Mg6S3Te2Se (P31m) was studied in PET-OMAD-S (machine-learned potential), where its G_Hill equals 12.18 GPa, its E_Hill equals 33.46 GPa, its elastic constant C11 equals 63.86 GPa, its elastic constant C12 equals 37.92 GPa, its elastic constant C13 equals 33.03 GPa and its elastic constant C33 equals 62.09 GPa.
InAl2P2As (P3m1, trigonal) was studied in GFN1-xTB (tight binding), where its G_Hill equals 24.92 GPa, its E_Hill equals 66.39 GPa, its elastic constant C11 equals 101.2 GPa, its elastic constant C12 equals 49.60 GPa, its elastic constant C13 equals 41.87 GPa and its elastic constant C33 equals 123.9 GPa.
WMoSe6 (P4/mmm) was studied in PET-OMAD-S (machine-learned potential), where its G_Hill equals 25.07 GPa, its E_Hill equals 68.15 GPa, its elastic constant C11 equals 176.4 GPa, its elastic constant C12 equals 33.14 GPa, its elastic constant C13 equals 33.24 GPa and its elastic constant C33 equals 173.4 GPa.
Within SevenNet-l3i5+D3(BJ) (machine-learned potential), Li2CdGeSe4 (I-42m, tetragonal) is found to have a G_Hill of 11.94 GPa, an E_Hill of 32.50 GPa, an elastic constant C11 of 51.80 GPa, an elastic constant C12 of 38.09 GPa, an elastic constant C13 of 32.77 GPa and an elastic constant C33 of 44.45 GPa.
GeSi11 (P3m1, trigonal) (on the lattice of SnSi11) was studied in GGA-PBEsol, where its G_Hill equals 59.18 GPa, its E_Hill equals 141.4 GPa, its elastic constant C11 equals 163.0 GPa, its elastic constant C12 equals 38.69 GPa and its elastic constant C13 equals 30.04 GPa.
Ni7Si4 (P-6m2, hexagonal) was studied in PET-OMat-S (machine-learned potential), where its G_Hill equals 59.38 GPa, its E_Hill equals 161.4 GPa, its elastic constant C11 equals 309.1 GPa, its elastic constant C12 equals 194.2 GPa, its elastic constant C13 equals 111.2 GPa and its elastic constant C33 equals 284.9 GPa.
Within PET-OMAD-S (machine-learned potential), Ca2CdSb (Amm2) is found to have a G_Hill of 21.71 GPa, an E_Hill of 54.79 GPa, a ν_VRH of 0.262, a longitudinal sound speed in the polycrystalline material of 3.854 km s⁻¹, a polycrystalline shear wave velocity of 2.189 km s⁻¹ and a Debye temperature (elastic) of 236.4 K.
AuCu3-type YTl3 was studied in PET-OMat-S (machine-learned potential), where its G_Hill equals 16.54 GPa, its E_Hill equals 44.15 GPa, its elastic constant C11 equals 61.95 GPa, its elastic constant C12 equals 35.82 GPa, its elastic constant C44 equals 19.37 GPa and its ν_VRH equals 0.335.
Within Stillinger-Weber (force field), CdZn2S3 (P3m1) is found to have a G_Hill of 34.51 GPa, an E_Hill of 90.77 GPa, an elastic constant C11 of 136.7 GPa, an elastic constant C12 of 56.37 GPa, an elastic constant C13 of 54.73 GPa and an elastic constant C33 of 131.9 GPa.
Within EAM (force field), FePtNi2 (P2/m, monoclinic) is found to have a G_Hill of 58.79 GPa, an E_Hill of 159.9 GPa, a ν_VRH of 0.360, a longitudinal sound speed in the polycrystalline material of 4.512 km s⁻¹, a polycrystalline shear wave velocity of 2.112 km s⁻¹ and a Debye temperature (elastic) of 312.7 K.
Within PET-MAD-S 1.6 (machine-learned potential), fcc zirconium is found to have a G_Hill of 16.72 GPa, an E_Hill of 46.58 GPa, an elastic constant C11 of 75.60 GPa, an elastic constant C12 of 71.01 GPa, an elastic constant C44 of 45.31 GPa and a ν_VRH of 0.393. In the lab, Zr (P63/mmc) shows a Young's modulus of 92 GPa and a Poisson's ratio of 0.34 (polycrystal, crystal bar). In the lab, Zr (hcp, P63/mmc) shows a shear modulus of 35 GPa.
SrLa2SnO6 (P21/c, monoclinic) was studied in SevenNet-0 (machine-learned potential), where its G_Hill equals 40.15 GPa, its E_Hill equals 103.7 GPa, its ν_VRH equals 0.292, its longitudinal sound speed in the polycrystalline material equals 4.770 km s⁻¹, its polycrystalline shear wave velocity equals 2.587 km s⁻¹ and its Debye temperature (elastic) equals 340.6 K.
TiTeO4 (Cmmm, orthorhombic) was studied in SevenNet-l3i5 (machine-learned potential), where its G_Hill equals 77.25 GPa, its E_Hill equals 199.4 GPa, its ν_VRH equals 0.291, its longitudinal sound speed in the polycrystalline material equals 6.994 km s⁻¹, its polycrystalline shear wave velocity equals 3.800 km s⁻¹ and its Debye temperature (elastic) equals 545.5 K.
Within SevenNet-0 (machine-learned potential), Bi2FeAlO6 (R3, rhombohedral) (remark: not the ground state) is found to have a G_Hill of 52.37 GPa, an E_Hill of 125.7 GPa, an elastic constant C11 of 171.0 GPa, an elastic constant C12 of 55.79 GPa, an elastic constant C13 of 14.13 GPa and an elastic constant C33 of 133.0 GPa.
rock salt silver monochloride was studied in MACE-MPA-0 (machine-learned potential), where its G_Hill equals 4.77 GPa, its E_Hill equals 13.80 GPa, its elastic constant C11 equals 47.21 GPa, its elastic constant C12 equals 40.37 GPa, its elastic constant C44 equals 5.97 GPa and its ν_VRH equals 0.446. Experiment gives it a shear modulus of 7.1 GPa, a Young's modulus of 20 GPa, a C11 of 60.5 GPa (single crystal), a C12 of 36 GPa (single crystal, 298 K), a C44 of 6.2 GPa (295 K) and a Poisson's ratio of 0.41 (cerargyrite).
Hg6S3SeTe2 (P3m1) was studied in Stillinger-Weber (force field), where its G_Hill equals 17.03 GPa, its E_Hill equals 46.13 GPa, its elastic constant C11 equals 72.67 GPa, its elastic constant C12 equals 41.84 GPa, its elastic constant C13 equals 40.43 GPa and its elastic constant C33 equals 86.25 GPa.
Within Stillinger-Weber (force field), Cd7S3Se2Te2 (Imm2, orthorhombic) is found to have a G_Hill of 30.06 GPa, an E_Hill of 75.73 GPa, a ν_VRH of 0.260, a longitudinal sound speed in the polycrystalline material of 4.111 km s⁻¹, a polycrystalline shear wave velocity of 2.342 km s⁻¹ and a Debye temperature (elastic) of 255.0 K.
Cd2Hg3Se3Te2 (R3m, rhombohedral) was studied in Stillinger-Weber (force field), where its G_Hill equals 19.47 GPa, its E_Hill equals 51.37 GPa, its elastic constant C11 equals 75.12 GPa, its elastic constant C12 equals 34.36 GPa, its elastic constant C13 equals 32.16 GPa and its elastic constant C33 equals 79.34 GPa.
ordered Sn0.125Si0.875 (P-43m, cubic) (on the lattice of GeSi7) was studied in GGA-PBEsol, where its G_Hill equals 51.20 GPa, its E_Hill equals 132.5 GPa, its elastic constant C11 equals 158.2 GPa, its elastic constant C12 equals 81.70 GPa, its elastic constant C44 equals 62.26 GPa and its ν_VRH equals 0.294.
YGaSn (P-62m) was studied in PET-OMAD-S (machine-learned potential), where its G_Hill equals 19.77 GPa, its E_Hill equals 53.73 GPa, its elastic constant C11 equals 84.27 GPa, its elastic constant C12 equals 61.38 GPa, its elastic constant C13 equals 47.55 GPa and its elastic constant C33 equals 88.83 GPa.
Within MACE-MPA-0 (machine-learned potential), LaRu3As2 (P6/mmm, hexagonal) is found to have a G_Hill of 73.67 GPa, an E_Hill of 190.7 GPa, an elastic constant C11 of 238.1 GPa, an elastic constant C12 of 86.93 GPa, an elastic constant C13 of 109.2 GPa and an elastic constant C33 of 328.6 GPa.
Within PET-MAD-S 1.6 (machine-learned potential), ScGaAl4N6 (Cm, monoclinic) is found to have a G_Hill of 99.10 GPa and an E_Hill of 252.7 GPa.
In2AlAs3 (I-4m2, tetragonal) was studied in r2SCAN meta-GGA, where its G_Hill equals 33.43 GPa, its E_Hill equals 85.40 GPa, its elastic constant C11 equals 116.8 GPa, its elastic constant C12 equals 27.52 GPa and its elastic constant C13 equals 48.73 GPa.
Al5GaWO12 (P1, triclinic) was studied in SevenNet-l3i5 (machine-learned potential), where its G_Hill equals 90.36 GPa and its E_Hill equals 235.1 GPa.
CoPtAl (P3m1, trigonal) was studied in PET-OMat-S (machine-learned potential), where its G_Hill equals 69.92 GPa, its E_Hill equals 183.6 GPa, its elastic constant C11 equals 254.8 GPa, its elastic constant C12 equals 118.2 GPa, its elastic constant C13 equals 97.78 GPa and its elastic constant C33 equals 338.6 GPa.
Within PET-MAD-S 1.6 (machine-learned potential), Mg3SeTe2 (C2/m, monoclinic) is found to have a G_Hill of 33.84 GPa, an E_Hill of 82.96 GPa, a ν_VRH of 0.226, a longitudinal sound speed in the polycrystalline material of 4.542 km s⁻¹, a polycrystalline shear wave velocity of 2.703 km s⁻¹ and a Debye temperature (elastic) of 307.5 K.
Within Stillinger-Weber (force field), ordered ZnSe0.75Te0.25 (P3m1, trigonal) is found to have a G_Hill of 31.91 GPa, an E_Hill of 83.96 GPa, an elastic constant C11 of 139.9 GPa, an elastic constant C12 of 64.27 GPa, an elastic constant C13 of 45.63 GPa and an elastic constant C33 of 104.3 GPa.
Within MACE-MPA-0+D3(BJ) (machine-learned potential), MgCd2ZnTe4 (Cm, monoclinic) is found to have a G_Hill of 12.50 GPa, an E_Hill of 34.13 GPa, a ν_VRH of 0.365, a longitudinal sound speed in the polycrystalline material of 3.366 km s⁻¹, a polycrystalline shear wave velocity of 1.550 km s⁻¹ and a Debye temperature (elastic) of 162.2 K.
Within SevenNet-l3i5+D3(BJ) (machine-learned potential), InGa3AlN5 (Cm, monoclinic) is found to have a G_Hill of 81.90 GPa and an E_Hill of 211.1 GPa.
Cr2MoO9 (Cmmm, orthorhombic) was studied in SevenNet-0 (machine-learned potential), where its G_Hill equals 63.37 GPa and its E_Hill equals 160.6 GPa.
Within MACE-MPA-0 (machine-learned potential), ordered Cs0.5Na0.5I (P-3m1, trigonal) is found to have a G_Hill of 5.17 GPa, an E_Hill of 13.41 GPa, an elastic constant C11 of 16.88 GPa, an elastic constant C12 of 7.38 GPa, an elastic constant C13 of 6.58 GPa and an elastic constant C33 of 24.72 GPa.
Cs5RbI6 (P2/m) was studied in GGA-PBE, where its G_Hill equals 5.47 GPa and its E_Hill equals 13.89 GPa.